When an arsenic substitutional on magnesium (As_Mg) in magnesium monoxide (neutral charge state with 1 unpaired electron) is calculated with r²SCAN + T-matrix (remark: not checked against measurements; leaves out scattering by the defect's spin or reorientation), the minimum resonant phonon-scattering frequency, sharp or broad, from the phase shifts δ(ω) is 3.0 THz. We ran HSE06 on the antimony-tellurium pair (Sb_Si–Te_Si) in elemental silicon (charge 0, spin 1/2, about C3v symmetry, nucleus: Sb with 3 Si at 2.54 Å and 1 Te at 3.25 Å, part of the defect, 4.05 Å from the atom with the most spin) (remark: the cell is far too small for this state) and found that its ¹²¹Sb NQCC is 218 MHz, its quadrupolar asymmetry parameter η_Q is 0.00, its Voronoi atomic spin population ρ is 0.009 electrons, its p-orbital spin population in the atom's PAW sphere is 0.001 electrons and its d-orbital spin population in the atom's PAW sphere is 0.001 electrons. When an O atom (bonded to 4 Ga; 2.84 Å from the defect) at an O vacancy with one H 3.5 Å away (charge -1; as H on metal; the missing O was bonded to 2 Ga and 1 Zn; the metals nearest to the vacant site are Ga at 1.3 Å, Ga at 1.8 Å, Zn at 2.1 Å, Ga at 3.2 Å and Ga at 3.5 Å) in amorphous Ga-Zn oxide (Ga:Zn = 2:1) is calculated with LAK on r²SCAN geometries (remark: such values missed their lab check; a learned potential made the glass; metals trap two of the electrons), the ¹⁷O quadrupolar coupling constant C_Q is 3.33 MHz. When SiH3OCH3* scission to SiH2OCH3* + H* on Si-terminated ZrSi2 (021) (axis convention c < a < b) is calculated with r²SCAN+rVV10//rev-vdW-DF2 (remark: not checked against measurements), the reaction energy with each species adsorbed separately is -1.13 eV. We ran r²SCAN+rVV10 on Nb_3 on α-cristobalite SiO2(101) with 4.9 F/nm² (most stable horizontal arrangement) (remark: the flat form isn't level) and found that its closest Nb···Nb contact within the cluster is 2.39 Å, its min. distance to a surface fluorine atom is 2.25 Å, its net Bader charge of the cluster is 1.21 e, its Hirshfeld-partitioned net spin moment on the supported cluster is 0.9 Bohr magnetons and its adhesion energy from a single-point free-cluster reference at the supported geometry (positive if bound) is 2.38 eV. We ran r²SCAN + Kubo-Greenwood on PBEsol geometries on randomly placed Mo atoms on Hf sites in HfN (space group Fm-3m) (12.0 per 100 lattice sites, or 24% of the Hf sites, atoms at rest, averaged over directions) (remark: the true value may be far higher, owing to localization; functionals differ widely on it) and found that its ρ_0 is 325 μΩ-cm and its concentration-normalised residual resistivity of the defects is 27 μΩ cm per % of sites. When the band of the Si-Cl stretch of Cl bonded to Si (the lower in wavenumber of 2 such; one mode per cell) at the reacting site after the step O-Si(SiCl3)Cl2* + H2O → O-Si(SiCl3)Cl(OH)* + HCl (earlier: Si2Cl6 binds at O-H and loses Cl as HCl; SiCl3 = trichlorosilyl) on amorphous InGaZnO4 with 6.9 OH per nm² (1.2 nm² cell) is calculated with GGA-PBEsol (remark: one small patch, and a learned potential made the glass; another conformer than in r2SCAN+rVV10; the product may have lower forms), the mean internuclear distance r of the bonds taking part in the stretch is 2.118 Å. We ran r²SCAN molecular dynamics on the recoil ejection of Cl from the surface of clean Ge(100)-p(2×2) buckled-dimer surface after addition of 3.1 HCl per nm² (outermost Cl atom with 1 Cl-Ge bond to the surface, 4.051 eV recoil along the outward surface normal, 1.28 nm² cell, 0 K, single trajectory) and found that its displacement of Cl along the outward surface normal after 13.11 fs is 0.58 Å, its displacement of Cl along the outward surface normal after 26.3 fs is 1.07 Å, its displacement of Cl along the outward surface normal after 41.7 fs is 1.54 Å, its displacement of Cl along the outward surface normal after 61.5 fs is 2.00 Å and its displacement of Cl along the outward surface normal after 87.9 fs is 2.50 Å. We ran r²SCAN+rVV10 on an unsupported ultrathin film of rutile-phase GeO2 (P42/mnm) consisting of 10 cation planes parallel to (001) (2×2 supercell, 4 HF adsorbed on each surface per 78 Å² cell) (remark: the same calculation in HSE06 missed its lab check; sensitive to the arrangement of H; the k-mesh can miss a band edge) and found that its ionisation potential from the bulk valence band maximum averaged over the two faces is 7.69 eV. When an excess oxygen atom in a-Ni50Ta50 (average over simulation cells, zero-point energy not included) is calculated with r²SCAN (remark: not checked against measurements; for H in metallic glasses such barriers are mostly above the measured ones; a learned potential made the glass), the activation energy for permeation per atom relative to triplet O2 gas is -1.90 eV. When Al diffusion along the coincidence interface of Cu(111) with Ta-terminated trigonal Ta2N(0001) (periodic interface cell with 13:9 surface cells, 13.9° between the lattices, Ta2N strain -1.2% × -1.2%) is calculated with GGA-PBEsol (remark: the same calculation in r2SCAN missed its lab check; an idealized interface), the relative energy of substitutional Al, referenced to the most stable Al state there is 0.00 eV and the substitutional aluminum–copper vacancy pair energy relative to the most stable aluminum state there is 0.29 eV. We ran LDA on wurtzite-structure AlN with 6.25% anion-site occupancy by oxygen and 2.08% charge-compensating metal-site vacancies ((0001) film at +3% biaxial strain, Al47N45O3 cell, uniform polarization reversal through the layered hexagonal structure) (remark: not checked against measurements) and found that its ferroelectric switching barrier is 163.1 meV per formula unit and its energy of the polarization-reversed state with respect to the starting state, for a fixed dopant arrangement is 0.0 meV per formula unit. We ran ωB97M-V//PBE0-D3(BJ) on the gas-phase reaction [InMe2Cl]2 → 2 InMe2Cl and found that its ΔG_r at 500 K and 1 bar is 44 kJ mol⁻¹ and its ΔG_r at 700 K and 1 bar is 6 kJ mol⁻¹. When the reaction of adsorbed HfF2 with adsorbed H to form adsorbed HfF and HF on the Si-terminated (210) surface of HfSi (lattice constants b < c < a) is calculated with rev-vdW-DF2 (remark: this method missed its lab check), the activation energy E_a (reference: reactants adsorbed separately) is 2.60 eV. When an H atom (neighbours Ga at 1.60 Å (which has 4 O), In at 2.31 Å (5 O); nearest O at 2.58 and 2.63 Å) at an O vacancy holding one H (charge +1; as H on metal; the missing O was bonded to 2 In and 2 Ga; nearest metals Ga at 1.9 Å, Ga at 2.4 Å, In at 2.4 Å, In at 2.8 Å and In at 3.4 Å) in a-InGaZnO (In:Ga:Zn = 2:3:1) is calculated with LAK on r²SCAN geometries (remark: such values missed their lab check, which had only other elements; a learned potential made the glass), the ²H quadrupole coupling C_Q (eQV_zz/h) is 0.069 MHz and the η_Q is 0.14. When BAs:Te (F-43m, [Te] = 1.1×10²¹ cm⁻³, 3.12% of the As sublattice) (periodic charge-neutral doping, pristine r2SCAN lattice constants, SOC not included) is calculated with r²SCAN (remark: not checked against measurements), the ΔE_VBM (doped minus undoped, host cores aligned) is -0.054 eV, the unfolded spectral weight of the valence band maximum is 100 %, the atom-projected weight of Te at the valence band edge E_V is 2.0 %, the change in CBM energy due to doping, with the host atom cores as reference is -0.096 eV, the unfolded weight at the conduction band edge E_c is 99 % and the CBM weight on Te is 6.8 %. We ran PBEsol on r²SCAN geometries on substitutional Ge on the Ru site in amorphous Ru72B28 (site-averaged) (remark: not checked against measurements; a learned potential made the glass; some hops don't start from their lowest state; some hops differ from the host atom's; sites were chosen for an easy hop of the host's atom) and found that its defect-pair binding energy with a neighbouring V_Ru (positive: attractive, negative: repulsive) is 0.45 eV. When a vacant O site near the interface of orthorhombic-phase HfO2(100) on amorphous SiO2 (0.7 Å deep on the o-HfO2 side of interface 1, site bound to 2 Hf) is calculated with TASK (remark: one site in one model; a lower state of another sort isn't counted; the same calculation in HSE06 missed its lab check), the CTL (+2/+1) relative to the o-HfO2 VBM is 3.93 eV. When a V adatom on bare GaN(10-10) is calculated with r²SCAN+rVV10 (remark: a lower site may have been missed; the adatom is metastable, as it's lower once it enters or rearranges the surface; functionals disagree on its spin), the adatom–N bond length (shortest) at the most stable site is 1.97 Å, the height above the topmost atom of the clean surface at the most stable adsorption site is 1.39 Å, the Bader charge in the most favourable adsorption site is 0.96 e and the adatom local spin magnetic moment, magnitude, by Hirshfeld analysis at the energetically most favorable site is 2.78 Bohr magnetons. We ran RPBE at r²SCAN's lattice on the scandium-fluorine pair (Sc_Si–F_i) in 4H-carborundum (space group P63mc, no. 186) (4H polytype, charge -2, Cs symmetry, local vibrational mode: the highest of 4, mostly of atoms other than the defect's F) and found that its harmonic wavenumber ν̃ is 1042 cm-1. We ran HSE06 on the zinc-zinc pair (Zn_Al–Zn_Al) in aluminium nitride (charge +1, spin 3/2, about Cs symmetry, nucleus: N with 3 Al at 1.87 to 1.91 Å and 1 Zn at 1.98 Å, 3.26 Å from the atom with the most spin, mean of 2 alike) and found that its ¹⁴N principal hyperfine coupling constant (smallest in magnitude) is -0.08 MHz, its ¹⁴N A-tensor eigenvalue of intermediate magnitude is -1.33 MHz, its A(¹⁴N) principal value (largest in magnitude) is 10.5 MHz and its core contribution to A_iso(¹⁴N) is -4.31 MHz. When vacancy-assisted manganese migration in titanium disilicide (space group Cmcm, no. 63) (Ti-site substitution plus Ti vacancy, a < c < b cell convention) is calculated with r²SCAN (remark: this method missed its lab check; an upper bound), the diffusion activation energy at constant vacancy concentration is 4.65 eV. When the As-O pair (As on Si's site and O off-centre on a vacant Ni site) in NiSi (space group Pnma) (MnP type structure, 96-site supercell, 4.59 Å apart, on lattice sites 3.48 Å apart, sharing no host neighbours, O beside 3 Si) is calculated with RPBE on rescaled r²SCAN geometries (remark: not checked against measurements; may include binding to the vacancy beside O), the pair binding energy (positive when binding is favorable) is -0.026 eV. We ran HSE06 on O on C's site in C (space group Fd-3m) (net spin 1 μB at charge -1 and 0 μB at charge -2) (remark: such values missed their lab check) and found that its reorganisation energy λ for q = -1, starting at the q = -2 equilibrium geometry is 0.10 eV, its Huang–Rhys S of the final charge state -1 after a vertical transition at the geometry of charge state -2 is 1.5, its effective mode energy in charge state -1, one-dimensional -1/-2 configuration coordinate is 66 meV, its reorganisation energy λ for q = -2, starting at the q = -1 equilibrium geometry is 0.14 eV, its Huang–Rhys S of the final charge state -2 after a vertical transition at the geometry of charge state -1 is 1.9 and its effective mode energy in charge state -2, one-dimensional -1/-2 configuration coordinate is 74 meV. When gaseous InH2(NHtBu) (name: (tert-butylamido)dihydridoindium) is calculated with binary-encounter-Bethe (BEB) theory on Hartree-Fock orbitals with an ωB97M-V threshold (remark: this method missed its lab check), the total electron-impact ionization cross section at the peak is 17.8 Å². We ran optB88-vdW//rev-vdW-DF2 on CH2 on N(CH3)2/Mo(110) at a precoverage of 4.5 N(CH3)2/nm² (lateral cell area: 1.12 nm²) (remark: the same calculation in rev-vdW-DF2 missed its lab check on clean surfaces; the layer rearranges into a higher form than its reference, and a lower one may exist) and found that its formation energy w.r.t. CH4(g) + H2(g) is 0.53 eV and its change in adsorption energy relative to the clean surface (positive = weaker binding) is 0.23 eV. We ran ωB97M-V//ωB97X-D3(BJ) on the gas-phase dissociative electron attachment e⁻ + P(NEtMe)2(OH) → P(NEtMe)2 + OH⁻ (remark: not checked against measurements) and found that its E_th (thermochemical, 0 K) is 2.48 eV. When a bromine substitutional on sulfur (Br_S) in rhombohedral moly disulfide (site 3a, first coordination shell 3 × Mo, average site–Mo distance 2.40 Å) is calculated with HSE06, the shortest Br–Mo bond length, q = 0 is 2.59 Å, the displacement of Br from the lattice site in charge state 0 is 0.31 Å, the shortest Br–Mo bond length, q = -1 is 2.69 Å and the displacement of Br from the lattice site in charge state -1 is 0.34 Å. We ran optB88-vdW//rev-vdW-DF2 on the reaction SiH4* + Cl* → SiH3* + HCl* on Si-terminated MnP-type RhSi(011) (axes b < a < c) precovered with 8.8 Cl per nm² (lateral cell area: 1.58 nm²) (remark: not checked against measurements) and found that its reaction energy with each species adsorbed separately is -0.20 eV. We ran r²SCAN with HSE06 band edges on ruthenium in an interstitial position (Ru_i) in zircon (ZrSiO4) (remark: a lower state may be missing; less sure for a partly filled d or f shell; the host's gap may be too narrow) and found that its (0/-2) level relative to the valence band maximum is 4.94 eV and its (0/-2) level's depth below the conduction band minimum is 1.51 eV. When the fluorine-germanium pair (F_O–Ge_La) in hexagonal lanthanum sesquioxide (charge -1, spin 1/2, on the O site with 4 La at a mean 2.39 Å, about C1 symmetry, nucleus: F with 3 La at 2.45 to 2.50 Å and 2 O at 2.79 to 2.80 Å, part of the defect, 3.21 Å from the atom with the most spin) is calculated with HSE06 (remark: this charge is never the stable one; in a test radical the isotropic part was over 25% off the all-electron value), the smallest-magnitude principal value of the ¹⁹F hyperfine tensor is 10.0 MHz, the principal value of A(¹⁹F) with the second-largest magnitude is 10.5 MHz, the ¹⁹F hyperfine A-tensor eigenvalue with the largest absolute value is 21.8 MHz and the A_FC^core(¹⁹F) is -1.57 MHz. We ran r²SCAN on Ni2Al3 (space group P-3m1, no. 164) (D5₁₃ lattice, pulled along [0001], other five stress components held at zero) and found that its E_strain at tensile strain ε = 15% is 174.0 meV atom⁻¹, its E_strain at tensile strain ε = 17.5% is 220.1 meV atom⁻¹, its E_strain at tensile strain ε = 20% is 267.4 meV atom⁻¹, its E_strain at tensile strain ε = 22.5% is 315.0 meV atom⁻¹ and its E_strain at tensile strain ε = 25% is 361.6 meV atom⁻¹.